First-principles data

GGA-PBEsol run on B2 ErZn (110), 9.9 Å slab (remark: doubtful: the run may have ended in a false, metastable or unconverged electronic or spin state) finished: workfunction = 3.35 eV
r2SCANh run on Pb8Sn2Se5Te5 [P1] finished: theoretical largest spacing between adjacent energy levels near the Fermi level = 0.861 eV, theoretical electronic gap between occupied and empty levels = 0.861 eV